| compound | symmetry | system | functional | atomic volume [Å³ per atom] |
|---|---|---|---|---|
| MgZn2O3 | I4/mmm, No. 139 | (001) biaxial strain, ε = +0.75% | PET-MAD-S 1.6 (machine-learned potential) | 9.7 |